* a Si vacancy near the interface of SiO2 on the polar faces of 4H-SiC, 1.3 Å into the 4H-SiC from interface 2, the C face, (000-1), of 4H-SiC against SiO2, at a site bonded to 4 C: HSE06 (remark: one site in one model; the defect moves or rebonds away from this site; this method missed its lab check) C1̄3 A_iso for the atom with the most unpaired spin in the -1 charge state 123.6 MHz
* Ag in Fm3̄m, Al_Ag at the (111) intrinsic stacking fault: RPBE on rescaled r²SCAN geometries (VASP) (remark: not checked against measurements) segregation energy at the site closest to the fault plane (negative = bound) -0.009 eV
* an interstitial N2 molecule in amorphous InGaZnO4 (cooled at 3 K/ps), Fermi level at the conduction band minimum, against N2 gas: HISS (remark: a learned potential made the glass; not checked against measurements; without dispersion) site-to-site standard deviation of the formation energy E_f in the 0 charge state (sites beside voids) 0.29 eV
* the gas-phase dissociative electron attachment e⁻ + InH(OH) → InH + OH⁻: r²SCAN-D4//ωB97X-D3(BJ) (remark: not checked against measurements) thermochemical threshold Eth(0 K) 0.95 eV
* dissociation step *Mo(C₂H₄)Br₃ → *MoBr₃ + *C₂H₄ on the (110) facet of Mo: rev-vdW-DF2 (remark: this method missed its lab check; a lower path, on which other bonds change too, may exist; a reactant or product has no intact minimum; further bonds break past the saddle) barrier height from the adsorbed reactant to the transition state 0.86 eV
* OsAl in Pm-3m, r2SCAN structure: r²SCAN average Fermi velocity 8.43 ×10⁵ m/s
* surface-hydroxylated α-Al₂O₃(0001) with 15.3 OH_br per nm², etch step *Al + *OH + HF(g) + NH3(g) → *Al-F + H2O(g) + NH3(g) (HF turning OH into H2O, with NH3 as the proton's relay), simulation cell with a 1.37 nm² cross-section parallel to the surface: RPBE//r²SCAN+rVV10 (remark: not checked against measurements; a better way to the gas may need less; a surface atom is also pulled from its site) ΔE_des for both gaseous products 0.26 eV
* adsorbed layer of N atoms on Al-terminated NiAl(100), 1.0 nm² of surface per periodic cell: RPBE//rev-vdW-DF2 (remark: not checked against measurements; the surface itself rearranges) average formation energy per adsorbate with respect to N₂ gas, 12.1 adsorbates/nm² -0.96 eV, average formation energy per adsorbate with respect to N₂ gas, 13.1 adsorbates/nm² -0.81 eV
* Si in Fd3̄m, ordered B-for-Si substitution (1 per 32 Si sites), neutral Si₃₁B supercell, space group I4̄3m, uniaxial tension along [111], all other stress components relaxed: HSE06 on r²SCAN geometries (remark: on a coarse k-mesh that may miss the band edges) band gap at the r2SCAN peak stress (highest occupied to lowest unoccupied level, zero if the solute adds carriers) 0.00 eV
* Pca2_1 HfO₂ (110) slab in vacuum (4 cation layers), polar c axis, bare surfaces: HSE06 on r²SCAN+rVV10 geometries (remark: this method missed its lab check; the k-mesh can miss a band edge) depth of the bulk valence band maximum below the average of the two surface vacuum levels 6.94 eV
* substitutional Ge at a site 5.4 Å below the Cu(100) surface: r²SCAN+rVV10 on rescaled rev-vdW-DF2 geometries (remark: the same calculation in rev-vdW-DF2 missed its lab check on pure metals) E_f(Ge_Cu) with respect to solid Ge and Cu -0.03 eV
* reaction MoBr(CO)₃(g) + e⁻ → MoBr(CO)₂⁺(g) + CO(g) + 2e⁻: B2GP-PLYP-D3(BJ)//ωB97X-D3(BJ) (remark: not checked against measurements; a ground state's spin is unsure) thermochemical threshold Eth(0 K) 9.91 eV
* elementary step Sc(C₂H₅)Cl₂* → ScCl₂* + C₂H₅* on Al₃Sc(111) with mixed Al/Sc termination: harmonic transition-state theory on rev-vdW-DF2 (remark: this method missed its lab check on barriers; a stray imaginary mode, so a lower structure may lie near) log10 kf(200 °C) in s⁻¹ 7.4, log10 kf(300 °C) in s⁻¹ 8.4, log10 kf(400 °C) in s⁻¹ 9.1, lg(k_rev/s⁻¹) at 300 °C, site-normalised, unit coverages 9.7
* O_Ti in TiSi₂(131) (C54 phase, Si/Ti termination, site depth 0.6 Å), indexed with a < b < c, O off-site after relaxation: rev-vdW-DF2 (remark: metastable, as the impurity lies lower away from the site) height of the oxygen atom over the uppermost atoms of the pristine surface 0.76 angstrom, off-site displacement of O 2.02 angstrom, O–Si nearest-neighbour distance 1.71 angstrom, AIM atomic charge q_O -1.58 e, largest atomic displacement in the host lattice 0.24 angstrom
* (1,5-cyclooctadiene)(ethylcyclopentadienyl)iridium adsorbed on Ir(111), with a quarter layer of O in fcc hollows (2×2), non-dissociative adsorption, θ = 0.98 nm⁻²: vdW-DF2 shortest bond from adsorbate C to surface Ir 2.39 angstrom
* C in P6₃/mmc, graphite-type structure, (0001)[11̄00] shear, all other stress components relaxed: r²SCAN+rVV10 shear modulus G at small strain 4.50 GPa
* CO₂ adsorbed on α-cristobalite SiO₂(101) with 4.9 × 10¹⁴ single silanols per cm², non-dissociative adsorption, θ = 0.61 nm⁻²: r²SCAN+rVV10 net charge of the adsorbed species by Bader partitioning 0.00 e, vacuum level shift ΔE_vac due to adsorption -0.17 eV
* t-ZrO₂, interstitial Cr atom (Crᵢ): HSE06 (remark: a lower state may be missing; less sure for a partly filled d or f shell; a charge may not be stable; the host's gap may be too narrow; this method missed its lab check) charge-state transition level (4+/3+) referenced to the VBM 1.46 eV, charge-state transition level (4+/3+) under the CBM 4.28 eV
* lone chromium atom on a free-standing one-layer 1H-WS₂ membrane with a small pore of two neighbouring missing S columns, relaxed adsorption geometry: r²SCAN+rVV10 Bader effective charge of Cr, positive for electron loss 0.75 e, m_Hirshfeld(Cr) 4.08 μB, net magnetic moment (spin) 4 μB, shortest Cr–S interatomic distance 2.58 angstrom, shortest Cr–W interatomic distance 2.65 angstrom
* aqueous [Cu(H2O)6]³⁺, octahedral, triplet: ωB97M-V/SMD//B3LYP-D4 with no outer waters HOMO energy level (E_HOMO) -12.891 eV, LUMO energy (may be a diffuse state) -4.329 eV, ΔE_solv (continuum model) -2026.1 kJ/mol, electric dipole moment with respect to the center of mass 0.04 D
* AuAl₂ intermetallic in Fm3̄m, nitrogen trapped by the aluminum vacancy, 4-fold Al-coordinated N, one Au transferred from the Au to the Al sublattice, relative to the defect-free host, N supplied by NH₃ with H₂ as by-product, Al at its elemental chemical potential: r²SCAN (remark: not checked against measurements) energy of solution ΔE_sol (ZPE not included) 2.94 eV, ZPE-corrected solution energy 2.51 eV
* isolated system of one neutral lithium atom and one neutral aluminum atom, unrestricted formalism, lowest electronic state obtained: scalar-relativistic r²SCAN 2M_S at R = 0.25 Å 2, 2M_S at R = 0.3 Å 2, 2M_S at R = 0.35 Å 2, 2M_S at R = 0.4 Å 2, 2M_S at R = 0.45 Å 2, 2M_S at R = 0.5 Å 2
* hydrogen-free silicon oxycarbide glass with 9 atomic percent carbon (simulated as Si₄₂C₁₀O₆₄), one NO molecule, at one supercell's bottleneck, with a closest N–O contact of 2.87 Å and its centre 2.82 Å from the nearest atom of the empty host: transition-state theory on r²SCAN+rVV10 (remark: not checked against measurements; the glass is a bond-switching model; the search can miss sites where the gas takes an electron or reacts; what the saddle joins is unconfirmed; the top is approximate, as no saddle converged; uncertain by an order of magnitude or more; a real film may be far more permeable) log10 permeability coefficient (mol m⁻¹ s⁻¹ Pa⁻¹) for that cell at 25 °C, dilute gas -11.6, log10 permeability coefficient (mol m⁻¹ s⁻¹ Pa⁻¹) for that cell at 200 °C, dilute gas -12.7, log10 permeability coefficient (mol m⁻¹ s⁻¹ Pa⁻¹) for that cell at 400 °C, dilute gas -13.1, log10 permeability coefficient (mol m⁻¹ s⁻¹ Pa⁻¹) for that cell at 900 °C, dilute gas -13.4
* Si-terminated PtSi(011) surface with one Si atom at 3.1 Å depth replaced by Ge, indexed with b < a < c: RPBE on rescaled rev-vdW-DF2 geometries (remark: the same calculation in rev-vdW-DF2 missed its lab check on pure metals) E_f(Ge_Si) with respect to solid Ge and Si 0.58 eV, ΔE_seg (this site minus the equivalent site at 5.1 Å depth) 0.09 eV
* CN(ads) on Co(0001), 0.85 nm² of surface per periodic cell: r²SCAN+rVV10//rev-vdW-DF2 (remark: not checked against measurements) average formation energy ΔE_form per adsorbed species at 1.2 adsorbates/nm², with gaseous CH₄, NH₃ and H₂ as references 2.11 eV, average formation energy ΔE_form per adsorbed species at 2.4 adsorbates/nm², with gaseous CH₄, NH₃ and H₂ as references 2.05 eV
* the gas-phase reaction SiI3N(C(CH3)(NCH3))(CH3) → CH3NC(CH3)NCH2 + SiHI3: rev-vdW-DF2//PBE0-D3(BJ) (remark: the same calculation in ωB97M-V missed its lab check on main-group barriers) single-step activation enthalpy at 298 K 206.5 kJ/mol
* carbon-depositing step CHCH(C)O* → CHCHO* + C* on the (211) face of rhodium: rev-vdW-DF2 (remark: not checked against measurements) ΔE_rxn (species adsorbed separately) -0.89 eV
* the reaction CH2NH2* → CH2NH* + H* on Si-terminated HfSi(210) (axes b < c < a): r²SCAN+rVV10//rev-vdW-DF2 (remark: the same calculation in rev-vdW-DF2 missed its lab check) barrier height from the adsorbed reactant to the transition state 1.12 eV
* hexagonal Laves phase ZrOs₂, r²SCAN geometry: HSE06 + Boltzmann transport with a constant mean free path (remark: the same calculation in r2SCAN missed its lab check) low-field Hall coefficient R0 for H ∥ a at T = 295 K -0.094 ×10⁻¹⁰ m³/C, 295 K low-field ordinary Hall coefficient (B along c, electrons negative, holes positive) -4.87 ×10⁻¹⁰ m³/C, ordinary Hall effect (OHE) coefficient averaged over orientations at 295 K (weak field, negative for electrons) -1.69 ×10⁻¹⁰ m³/C
* MoSi2 in I4/mmm, Cu migration by the vacancy mechanism, on Si's site, paired with a vacancy of Si: r²SCAN q_Bader(Cu) at the transition state -0.19 e, μ(Cu) at the transition state 0.0 μB, relaxation volume ΔV_rel at the transition state 1.2 Å^3, shortest Cu–Si separation in the transition-state geometry 2.38 angstrom, shortest Cu–Mo separation in the transition-state geometry 2.67 angstrom
* slab of Pca2_1 ZrO₂(111) in contact on both sides with the (111) surface of short-circuited platinum electrodes, 6 cation planes thick, fcc Pt strained to fit the film, abrupt single-domain model, polarization counted from cubic fluorite, at the interface that the polarization points toward: r²SCAN+rVV10 (remark: not checked against measurements) areal number density of film O to electrode Pt contacts 6.6 per nm², shortest distance from a film oxygen atom to an electrode platinum atom 2.07 angstrom, interatomic distance averaged over O(film)···Pt(electrode) contacts 2.12 angstrom, areal number density of film Zr to electrode Pt contacts 28.4 per nm², shortest distance from a film zirconium atom to an electrode platinum atom 2.82 angstrom, interatomic distance averaged over Zr(film)···Pt(electrode) contacts 3.30 angstrom
* tBuNH2 adsorbed on Ru(0001), with a quarter layer of O in hcp hollows (2×2), non-dissociative adsorption, θ = 0.99 nm⁻²: rev-vdW-DF2 shortest bond from adsorbate N to surface Ru 2.26 angstrom